The reaction Hf(NMe2)4 → HfC8H24N4(H)* (in which the surface's O-H bond parts, with what it took from the surface in brackets; Hf(NMe2)4 = tetrakis(dimethylamido)hafnium) at a full inhibitor layer of isopropanol (bound by iPrOH + OH* → C3H7O* + H2O; 5.0 per nm²) on OH-terminated amorphous HfO₂ (6.7 OH nm⁻²) (1.19 nm² cell) was studied in r2SCAN+rVV10 (remark: one patch of a glass that a learned potential made), where its reacting N-H distance at the transition state equals 1.31 Å and its reacting O-H distance at the transition state equals 1.27 Å.